Computed values

CaCoAsO4F [C2/c, #15], neutral Ca antisite on the Co site (Ca_{Co}), 32-atom supercell, elemental reference states by r2SCAN => E_f -4.58 eV
Pb4Cd2Se5Te [P-3m1], neutral Cd vacancy, 36-atom cell, from the pure elements by PBEsol (remark: doubtful) => E_f 1.77 eV
MgIn7 [Fm-3m], neutral Mg interstitial, 32-atom cell, Mg-rich by r2SCAN (remark: doubtful) => E_f 0.71 eV
La3Cu4Zn7 [C2/m, #12], neutral Zn vacancy defect (Vac_{Zn}) (next to 3 Cu and 5 Zn), 28-atom supercell, elemental reference states by WC (remark: doubtful: it includes the strain energy of another functional's geometry) => E_f 1.79 eV
CaCu12 [C2/m, #12], neutral C in an interstitial position (C_{i}), 26-atom host supercell, Ca-rich regime by r2SCAN+D4 => E_f 1.93 eV
TiMnFePt [F-43m, #216], neutral Pt antisite on the Fe site (Pt_{Fe}), 32-atom supercell, elemental reference states by r2SCAN (remark: doubtful: it includes the strain energy of another functional's geometry) => E_f -1.07 eV
Nb4ZnC2P [P-6m2, #187], neutral P vacancy defect (Vac_{P}), 32-atom supercell, elemental reference states by PBEsol => E_f 3.07 eV
SnCl2 (stannous chloride) [C2/m, #12], neutral native Sn interstitial (Sn_{i}), 27-atom host supercell, Cl-rich regime by SOGGA (remark: doubtful: it includes the strain energy of another functional's geometry) => E_f 3.89 eV